First-principles data

[LDA on rescaled PBEsol geometries] Pt (space group Fm-3m, #225), solute Fe on the (111) surface, unreconstructed stepped (332) surface, 12.8 Å wide terraces, close-packed B steps with triangular microfacets, decorated with one Fe adatom every 8.3 Å along the edge: local magnetic moment on Fe = 3.2 μ_B
[optB86b-vdW on r²SCAN geometries] Ni2Al3 (space group P-3m1), Fe migration by the vacancy mechanism, on Ni's site, paired with a vacancy of Ni: local magnetic moment on Fe in the most stable configuration = 0 μ_B
[optB86b-vdW on r²SCAN geometries] RhSi (space group Pnma, #62), Fe diffusion by exchange with a vacancy, at a Rh lattice site with a paired Rh vacancy, cell axes ordered b < a < c: transition-state iron magnetic moment = 0.88 μ_B
[optB86b-vdW on r²SCAN geometries] AlCTi2 (space group P6_3/mmc, #194), Fe_i migration: local magnetic moment on Fe in the most stable configuration = 1.26 μ_B